First-principles data

Compound	Symmetry	System	Functional	Remark	Result
niobium diboride (NbB₂)	P6/mmm	ruthenium interstitial defect	PBEsol on r2SCAN geometries	not checked against measurements; it pushes an atom of B off its site	solution energy of Ru relative to bulk Ru 6.89 eV
amorphous indium gallium zinc oxide with an atomic ratio of In:Ga:Zn = 1:4:1	-	O atom (bonded to 1 In and 2 Ga; 2.86 Å from the defect) at an O vacancy holding two H (charge +2; as one H on metal and a hydroxyl; the missing O was bonded to 1 In and 2 Ga; nearest metals Ga at 1.6 Å, Ga at 2.0 Å, In at 2.6 Å, Ga at 3.2 Å and Ga at 3.3 Å)	HSE06 on r2SCAN geometries	such values missed their lab check; a learned potential made the glass	¹⁷O C_Q 6.09 MHz